Simulation summary

Q: What does PET-OMat-S (machine-learned potential) give for VTi2NiSi4 (Pm)?
A: The formation energy is -0.5 eV per atom.

Task: estimate the PET-OMAD-S (machine-learned potential) result for monoclinic ordered Ge0.75Si0.25 (P21/m).
Answer: formation energy 0.0 eV per atom

Q: What does PET-OMat-S (machine-learned potential) give for monoclinic ordered Hf0.125Ti0.875Si0.875Ge0.125 (Pm)?
A: The formation energy is -0.7 eV per atom.

Task: estimate the MACE-MPA-0 (machine-learned potential) result for double perovskite ScBa2TaO6 (P4/mmm configuration, 100% heteroatomic pairs).
Answer: formation energy -3.3 eV per atom

Task: estimate the rSCAN result for trigonal Au3In (P-3m1) (remark: doubtful: it includes the strain energy of another functional's geometry).
Answer: formation energy 0.0 eV per atom

Q: What does MACE-MPA-0 (machine-learned potential) give for rhombohedral AgAlPCl (R3m) (remark: doubtful: it includes the strain energy of another functional's geometry)?
A: The formation energy is -0.4 eV per atom.

Q: What does DFT-LDA give for tetragonal LaScAl2O6 (P4/mmm)?
A: The formation energy is -3.5 eV per atom.

Q: What does DFT (PBEsol) give for tetragonal ordered InSb0.5As0.5 (P-4m2)?
A: The formation energy is -0.1 eV per atom.